DFT results

With PBEsol on HSE06 geometries, we obtain for an O vacancy (charge 0; 1.2 Å into the amorphous Al2O3 from the interface; nearest its centre are Al at 1.6 Å, Al at 1.8 Å and Al at 2.1 Å) in a stack of amorphous Al2O3 film on amorphous SiO2 (remark: atoms' shifts narrowly missed their lab check; one small model of the interface) an initial-state Al 2p binding-energy shift caused by the defect (one atom 1.6 Å from the defect's centre) of -0.38 eV, an initial-state Al 2p binding-energy shift caused by the defect (one atom 1.8 Å from the defect's centre) of 0.04 eV, an initial-state Al 2p binding-energy shift caused by the defect (one atom 2.1 Å from the defect's centre) of 0.03 eV, an initial-state Al 2p binding-energy shift caused by the defect (one atom 2.4 Å from the defect's centre) of -0.07 eV, an initial-state O 1s binding-energy shift caused by the defect (one atom 2.5 Å from the defect's centre, the lower in value of 2 sorts there) of 0.21 eV and an initial-state O 1s binding-energy shift caused by the defect (one atom 2.5 Å from the defect's centre, the higher in value of 2 sorts there) of 0.29 eV. With PBEsol on HSE06 geometries, we obtain for an O vacancy (charge 0; 5.8 Å into the amorphous Al2O3 from the interface; nearest its centre are Al at 1.4 Å, Al at 1.7 Å and O at 2.6 Å) in a stack of Al2O3 on the cation-terminated In0.5Ga0.5As(001) surface (remark: atoms' shifts narrowly missed their lab check; one small model of the interface; the alloy is an ordered stand-in) an initial-state Al 2p binding-energy shift caused by the defect (one atom 1.4 Å from the defect's centre) of 0.02 eV, an initial-state Al 2p binding-energy shift caused by the defect (one atom 1.7 Å from the defect's centre) of -0.20 eV, an initial-state O 1s binding-energy shift caused by the defect (one atom 2.6 Å from the defect's centre, the lower in value of 2 sorts there) of 0.10 eV, an initial-state O 1s binding-energy shift caused by the defect (one atom 2.6 Å from the defect's centre, the higher in value of 2 sorts there) of 0.42 eV, an initial-state Al 2p binding-energy shift caused by the defect (one atom 2.6 Å from the defect's centre) of 0.18 eV and an initial-state O 1s binding-energy shift caused by the defect (one atom 2.7 Å from the defect's centre) of 0.16 eV.